Simulation summary

[DD-r²SCAN] GaN, complex of a silicon-for-gallium substitution and a cadmium-for-gallium substitution, ground-state configuration in each charge state (remark: not checked against measurements): algebraically smallest eigenvalue of Pij, the elastic dipole tensor, in the +1 charge state with EF at the valence-band edge (positive if the crystal expands) = 1.8 eV, intermediate principal component of the defect elastic dipole in charge state +1, Fermi energy at the valence-band maximum, positive for a defect that expands the host = 3.6 eV, maximum eigenvalue of the elastic dipole tensor Pij for q = +1 and EF = E_VBM (positive = expansive) = 8.2 eV
[PBE0-D3(BJ)/SMD//B3LYP-D4] breaking of the Si-N bond by H2PO4⁻(aq) in SiN_x modeled as the cluster Si(NH2)2F-NHSiH3, 3 additional explicit H₂O, etchant at 1 mol L⁻¹, associative reaction path (remark: this method missed its lab check; no saddle was found, so a constrained structure stands in for it): Gibbs free energy of TS3 (Si-N bond cleavage) relative to the separated reactants at 25 °C = 15.8 kJ/mol
[r²SCAN] In-Ga-O in the amorphous phase (In:Ga at. ratio 2:1), O atom (bonded to 4 In; 3.18 Å from the defect) at interstitial H (charge -1; as a hydroxyl; nearest metals In at 2.5 Å, In at 2.6 Å, In at 2.7 Å, Ga at 2.8 Å and Ga at 3.1 Å) (remark: such values missed their lab check; a learned potential made the glass; metals trap two of the electrons, and in HSE06 such forms are almost never as stable as charge +1; includes a lasting rearrangement of the glass): ¹⁷O C_Q = 2.20 MHz, asymmetry parameter η of the electric field gradient tensor = 0.78
[r²SCAN] MnP-type NiSi with Sn substituted on Si sites at the (011) twin boundary, Si substitutional site, 2.0 Å off the boundary plane, 1 solute/0.66 nm² (remark: not checked against measurements): solute segregation energy, referenced to a substitutional site in bulk NiSi (negative values favour segregation) = 0.01 eV
[HSE06 on r²SCAN geometries] amorphous oxide with a metal composition of In:Ga:Zn = 5:1:6, O atom (neighbours Zn at 2.15 Å (which has 4 O), In at 2.15 Å (6 O), In at 2.17 Å (5 O), In at 2.31 Å (3 O), Zn at 2.39 Å (5 O); 4.4 Å from the defect) at an O vacancy holding one H (charge 0; as H on metal; the missing O was bonded to 1 In, 1 Ga and 1 Zn; nearest metals Ga at 2.0 Å, In at 2.1 Å, Zn at 2.5 Å, Zn at 3.3 Å and Zn at 3.7 Å) (remark: a learned potential made the glass; it may ionize in a larger cell; this form is never the stable one in HSE06): s-orbital spin population in the atom's PAW sphere = 0.006 electrons, np↑ − np↓ within the atomic PAW sphere = 0.058 electrons
[LDA] monoclinic (P21/c) HfO2 with C on 3.12% of the anion sites and compensating vacancies on 3.12% of the O sites, stress-free, Hf32C2O60 cell (remark: not checked against measurements): mean high-frequency relative permittivity = 5.21
[PBEsol on HSE06 geometries] monoclinic HfO2 (P21/c), Nb on Hf's site next to interstitial H, charge -1, spin 1/2, about C1 symmetry, nucleus: Nb with 1 H at 1.76 Å and 7 O at 2.08 to 2.32 Å, part of the defect and with the most spin (remark: not checked against measurements): nuclear quadrupole coupling constant for niobium-93 = -38.7 MHz
[r²SCAN+rVV10] (0001)-oriented wurtzite GaN between short-circuited nitrogen-terminated VN(111) electrodes, 8 cation planes thick, rock-salt VN strained to fit the film, abrupt single-domain model, at the interface that the polarization points toward (remark: not checked against measurements; an electrode reconstructed): height of the first electrode layer above the film's outermost cations = 1.87 angstrom, intralayer buckling of the electrode's 1st layer = 0.24 angstrom, electrode Bader charge (half nearest the interface) = -5.38 e/nm², average Bader charge per N atom in the film's outermost N layer = -1.58 e, max. height of film N above the film's terminating cation layer = -0.58 angstrom
[RPBE//rev-vdW-DF2] reaction SiH3Cl* → SiH3* + Cl* on Si-terminated PtSi(011) (axes b < a < c) precovered with 3.8 CH3 per nm², supercell area of 1.58 nm² (remark: not checked against measurements): energy change of the surface reaction, each species adsorbed on its own = -1.32 eV
[PBEsol] SiO2(101) (α-cristobalite, 4.9 single silanols/nm²), band of the O-H stretch of hydrogen-bonded OH bonded to Si (the 2nd highest in wavenumber of 3 such; one mode per cell) at the reacting site after the step O-SiMe3* + Sn(NMe2)4 → O-Sn(NMe2)3* + SiMe3(NMe2) (earlier: SiMe3(NMe2) binds at O-H and loses NMe2 as HNMe2), 1.6 nm² surface cell (remark: not checked against measurements; the product may have lower forms): out-of-plane IR intensity per cell = 560 km/mol
[r²SCAN] amorphous oxide with a metal composition of In:Ga:Zn = 1:3:6, Ga atom (bonded to 4 O; 3.06 Å from the defect) at an O vacancy holding two H (charge +2; as one H on metal and a hydroxyl; the missing O was bonded to 1 Ga and 3 Zn; nearest metals Ga at 1.6 Å, Zn at 2.1 Å, Zn at 2.1 Å, Zn at 2.6 Å and In at 3.4 Å) (remark: not checked against measurements; a learned potential made the glass; without the cell's charged background, about 0.2 eV higher per unit of positive charge; with the core hole its sign may differ): initial-state contribution to the Ga 1s binding energy shift from the average over Ga atoms in the defect-free film = 0.24 eV, defect-induced initial-state shift in the Ga 1s binding energy of the same atom = 0.21 eV
[PBE0-D3(BJ)/SMD//B3LYP-D4 with no outer waters and a literature proton hydration energy] [VOF2(H2O)3]/[VF2(OH)2(H2O)2]⁻ redox pair in water (remark: the same calculation in ωB97M-V/SMD missed its lab check; the method's mean absolute error on like measurements is 0.38 V): E⁰ vs. standard hydrogen electrode = -0.28 V
[HSE06] AlN, complex of a silicon-for-aluminum substitution and a scandium-for-aluminum substitution, charge 0, spin 1/2, about C1 symmetry, nucleus: Si with 4 N at 1.71 to 1.79 Å, part of the defect, 3.18 Å from the atom with the most spin: Voronoi atomic spin population ρ = 0.015 electrons, s-orbital spin population in the atom's PAW sphere = 0.004 electrons, Np↑ − Np↓ in the atom's PAW sphere = 0.004 electrons, d-projected spin magnetization within the atom's PAW sphere = 0.002 electrons
[r²SCAN on HSE06 geometries] α-Al2O3 (R-3c, rhombohedral), molybdenum interstitial defect, charge +2, spin 1, about S6 symmetry, nucleus: Al with 6 O at 1.82 to 2.00 Å, 3.71 Å from the atom with the most spin, mean of 6 alike: ²⁷Al quadrupolar coupling constant = -2.83 MHz, Voronoi atomic spin population ρ = 0.002 electrons
[HSE06] monoclinic Ga2O3, iron-for-gallium substitution, charge -1, spin 2, on the Ga site with 6 O at a mean 2.00 Å, about Cs symmetry, nucleus: Ga with 4 O at 1.81 to 1.87 Å, 3.34 Å from the atom with the most spin, mean of 2 alike (remark: the isotropic part lacks core polarization): ⁶⁹Ga isotropic hyperfine coupling = 9.01 MHz, b(⁶⁹Ga) (axial hf term, A∥ = a + 2b) = 0.60 MHz
[ωB97M-V//ωB97X-D3(BJ) (ωB97X-V for some structures)] homogeneous gas reaction in which WO(CH3)F3 and Al(CH3)3 swap ligands to yield WO(CH3)2F2 and Al(CH3)2F: Eckart tunneling coefficient of the highest-lying transition state at 100 °C = 1, Eckart tunneling coefficient of the highest-lying transition state at 200 °C = 1, Eckart tunneling coefficient of the highest-lying transition state at 300 °C = 1, Eckart tunneling coefficient of the highest-lying transition state at 400 °C = 1
[RPBE//rev-vdW-DF2] CH2C(CH2)N adsorbate on NiAl(100), Al-terminated (remark: the same calculation in rev-vdW-DF2 missed its lab check): formation energy referenced to gas-phase CH4, NH3 and H2 = 2.00 eV
[LAK with a full core hole on r²SCAN geometries] amorphous In-Ga-Zn oxide (In:Ga:Zn = 2:1:2), O atom (neighbours Ga at 1.88 Å (which has 4 O), Ga at 1.90 Å (4 O), Zn at 2.04 Å (4 O), In at 2.29 Å (5 O)), defect-free, quenched sample 5, 1 eV broadening, energy scale calibrated to ZnO's measured peak (remark: not checked against measurements; a learned potential made the glass): oxygen K-edge photoabsorption cross section at peak 1 of 2 = 1.07 Mb, O K-edge XANES peak height (absolute cross section, 2nd of 2 peaks) = 0.97 Mb
[rev-vdW-DF2] SiH3CH3 adsorbed on Si-terminated IrSi(011) (axes b < a < c) precovered with 5.1 F per nm², supercell area of 1.57 nm² (remark: it may split as it lands): net adsorbate charge (Bader partitioning of the electron density) = 0.22 e, work function shift upon adsorption = -0.59 eV, harmonic ν_max of the adsorbate = 3054 1/cm
[LDA] a (111) superlattice of perovskite SrZrO3 and BaZrO3, 1 and 1 cation planes in turn, stress-free (remark: not checked against measurements): excess energy over a mechanical mixture of 0.5 perovskite SrZrO3 and 0.5 perovskite BaZrO3 = 55.5 meV per formula unit
[HSE06-D3(BJ)//r²SCAN+rVV10 with a CCSD(T) cluster correction] otherwise H-covered 4H-SiC(0001) with bilayer steps, reaction CH3* + H* → CH2* + H2(g) (elimination from an adsorbed fragment; the group's H leaves with the other site's H) at two neighbouring atoms of a step's edge (C-CH3 and C-H), 2.62 nm² cell (remark: not checked against measurements): overall reaction energy, products separated = 4.06 eV, reaction energy with products still adsorbed = 3.98 eV, energy needed to release the adsorbed product into the gas phase = 0.08 eV
[HSE06] substitutional N on an O site near the amorphous Al2O3/amorphous InGa3Zn2O8 interface, site in the amorphous Al2O3 film, 0.7 Å off interface 1, CN = 3 (Al) (remark: one site in one model; includes a wider rearrangement of the stack; not converged with the cell's size; an unsure charge correction; this method missed its lab check; includes rebonding): offset ΔQ of the potential energy minima in the configuration coordinate diagram, +4/+1 = 27.6 amu^½ Å
[HSE06] cristobalite-like GeSe2 (I-42d, tetragonal), bismuth-for-selenium substitution (remark: a charge may not be stable; not checked against measurements): q_max (stable charge states) = 3 e
[r²SCAN] SiO2 on pseudomorphic Si0.75Ge0.25(110) with the in-plane lattice constant of Si, Si dangling bond (backed by three Si, a centre of the Pb family) near the interface, 0.9 Å into the Si0.75Ge0.25 from interface 1, total charge -1, reaction: Si-H + H in a bond of the channel → bare Si + H2 (remark: one path at one site in one model; the bonds that change differ from those named; only H's modes are counted; the same calculation in HSE06 missed its lab check): change in forward barrier height due to zero-point energy, for hydrogen = -0.121 eV, ΔE_ZPE‡ (forward, D) = -0.086 eV, ΔE_ZPE,rev (H) = -0.057 eV, ZPE correction to the reverse activation energy (D) = -0.040 eV, ZPE correction to the reaction energy (H) = -0.065 eV, ZPE(final state) − ZPE(initial state), D isotope = -0.046 eV
[RPBE ΔSCF on r²SCAN+rVV10 geometries] bare Pd(111) slab, Cl atom (in Cl3Si; bonded to Si, and to Pd of the surface) of reacted SiCl4 (split into Cl3Si (on Pd) and Cl (on Pd)), θ = 0.95 nm⁻² (remark: its lab check passed, but had no case like this; other products may be lower): Cl 2p3/2 core-level binding energy relative to EF (calibrated against one experimental peak) = 198.26 eV
[rev-vdW-DF2 on r²SCAN+rVV10 geometries] single Sc atom on suspended h-BN monolayer containing one Stone-Wales (5-7-7-5) defect (remark: the same calculation in r2SCAN+rVV10 missed its lab check; the highest hop lies on one face, not in the crossing): ETS (through-sheet penetration, free atom = 0) = -1.24 eV, transition-state energy for passing through the sheet, relative to an adatom on the pristine sheet = -0.71 eV
[HSE06 (partly with r²SCAN force constants) + T-matrix] ZnInGaO4 (R3m, rhombohedral), gadolinium-for-indium substitution, ordered structure, neutral charge state (remark: not checked against measurements; the real, disordered material conducts heat much less well): lowest-lying phonon scattering resonance frequency, phase-shift derived, sharp or broad = 2.1 THz
[r²SCAN+rVV10] initially bare diamond(100), with symmetric dimers (2×1), after adsorbing 7.9 HCl per nm², removal of one surface atom as CCl(g), 1.01 nm² cell (remark: not checked against measurements; an upper bound; r2SCAN+rVV10's magnetism here may be an artefact): removal energy at the easiest site found, with any ligands taken from the surface = 9.16 eV
[PBEsol] anatase TiO2 (I4_1/amd, tetragonal), sulfur interstitial defect, in the energetically most favorable arrangement on its migration route (remark: not checked against measurements): defect relaxation volume in charge state +2 at EF = E_VBM = 12.9 Å3, relaxation volume ΔV_rel of the +2 charge state, Fermi energy at the conduction band edge = 10.5 Å3
[ωB97X-D3(BJ)] gas-phase reaction MoH2Cp2 + Si(NH2)(OSiH3)3 → MoH(NH2)Cp2 + SiH(OSiH3)3, second reactant: a molecular model of an amino group on oxide; surface modeled: silicon oxynitride: S(TS) − S(separated reactants) at 298 K and 1 bar on the singlet spin surface = -245.6 J/(mol K), ΔZPE‡ (singlet, relative to separated reactants) = 13.9 kJ/mol
[r²SCAN] Ga-Zn-O in the amorphous phase (Ga:Zn at. ratio 1:2), Zn atom (bonded to 4 O; 3.84 Å from the defect) (the higher in shift of 2 such) at an O vacancy (charge 0; the missing O was bonded to 4 Zn; nearest metals Zn at 1.5 Å, Zn at 1.6 Å, Zn at 1.9 Å, Zn at 2.2 Å and Zn at 3.1 Å) (remark: not checked against measurements; a learned potential made the glass; with the core hole its sign may differ): initial-state contribution to the Zn 1s binding energy shift from the average over Zn atoms in the defect-free film = 0.13 eV, defect-induced initial-state shift in the Zn 1s binding energy of the same atom = 0.04 eV
[PBEsol] diffusion of the interstitial O along the coincidence interface of Si-terminated NiSi2(111) with Ta-terminated WC-type TaN(0001), 7:12 surface unit cells, twist angle 10.9°, in-plane strain in TaN of -1% and -1% (remark: the same calculation in r2SCAN missed its lab check; an idealized interface): ΔEm ([-101]) = 1.80 eV, ΔEm ([1-21]) = 1.80 eV, excess migration barrier over bulk for the easiest direction = 1.05 eV, migration barrier in the easiest direction minus the bulk's, plus the segregation energy = -0.97 eV